r2SCAN gives Ag<sub>2</sub>GaO<sub>4</sub>B (space group P-3, trigonal) a cell volume per atom of 11.8 Å³/atom. r2SCAN predicts that Th2IrS (space group I41/amd) has a cell volume per atom of 25.5 Å³/atom. r2SCAN gives Ga<sub>5</sub>P<sub>3</sub>Se<sub>2</sub>S (space group Pmm2, orthorhombic) a cell volume per atom of 22.0 Å³/atom. r2SCAN gives Ir<sub>4</sub>Si<sub>3</sub> (space group Pnma, orthorhombic) a cell volume per atom of 14.6 Å³/atom. r2SCAN predicts that Hf2Mn2CoGa (space group C2/m) has a cell volume per atom of 15.2 Å³/atom. r2SCAN gives RhPd2 (space group Immm) a cell volume per atom of 14.7 Å³/atom. r2SCAN predicts that IrCo (space group I4<sub>1</sub>/amd, tetragonal) has a cell volume per atom of 12.6 Å³/atom. r²SCAN+rVV10 predicts that VBSeS3 (space group P-1) has a cell volume per atom of 19.7 Å³/atom. r2SCAN predicts that La2Rh3C2 (space group P1) has a cell volume per atom of 16.8 Å³/atom. r²SCAN+rVV10 gives BiBaCs (space group Pnma, orthorhombic) a cell volume per atom of 49.3 Å³/atom. r²SCAN+rVV10 gives MgSiO<sub>5</sub>C (space group P1, triclinic) a cell volume per atom of 10.9 Å³/atom. PBEsol predicts that PrH<sub>3</sub> (space group Pnnm, orthorhombic) has a cell volume per atom of 10.1 Å³/atom. r2SCAN gives Ho2Mn2Fe2Si2CN (space group C2/m) a cell volume per atom of 13.6 Å³/atom. r2SCAN predicts that Al<sub>2</sub>MgGeO<sub>6</sub> (space group R-3, rhombohedral) has a cell volume per atom of 9.0 Å³/atom. r2SCAN gives InNiGe (space group Pbcm, orthorhombic) a cell volume per atom of 17.1 Å³/atom. r2SCAN gives SnInNb (space group Cmce, orthorhombic) a cell volume per atom of 23.1 Å³/atom.